Computed values

r²SCAN + T-matrix and Boltzmann transport predicts that Se on the C site (SeC) in 3C-carborundum (q = +1, S = 1/2, n$_{def}$ = 1 × 10²⁰ cm⁻³, no scattering by free electrons or holes) (remark: this method missed its lab check on dopants that give free carriers; the defect's scattering is probably a little low; leaves out scattering by the defect's spin or reorientation; sensitive to a small gap between the defect's levels) has a mean phonon-defect scattering rate from the force-constant change alone (2 THz) of 0.044 ns⁻¹, a mean phonon-defect scattering rate from the force-constant change alone (3 THz) of 0.28 ns⁻¹, a mean phonon-defect scattering rate from the force-constant change alone (4 THz) of 1.2 ns⁻¹, a mean phonon-defect scattering rate from the force-constant change alone (6 THz) of 13 ns⁻¹, a mean phonon-defect scattering rate from the force-constant change alone (8 THz) of 130 ns⁻¹ and a mean phonon-defect scattering rate from the force-constant change alone (12 THz) of 73 ns⁻¹.